DFT results

Crystal  Space group  System  Theory  Remark  Result
NiAl  No. 166  +3% isotropic strain within the (0001) plane  PBEsol  -  density of states within about 0.2 eV of the Fermi energy 0.385 states/eV per atom; mean Fermi velocity ⟨v_F⟩ 6.663 10⁵ m/s; strain energy per atom 18.31 meV/atom; average in-plane stress (tensile positive) 7.673 GPa
NbCrCN  No. 156  +2% isotropic strain within the (11-20) plane  PBE  -  density of states within about 0.2 eV of the Fermi energy 0.202 states/eV per atom; strain energy per atom 15.50 meV/atom; average in-plane stress (tensile positive) 12.70 GPa
Ba3Mg2Bi3  P-4m2  at 6 GPa  PBEsol  doubtful: the average over energy may be far from the value at the Fermi level itself, and can even change the other way  density of states within about 0.2 eV of the Fermi energy 0.383 states/eV per atom
TaNbCN  No. 25  -  r2SCAN  -  density of states within about 0.2 eV of the Fermi energy 0.513 states/eV per atom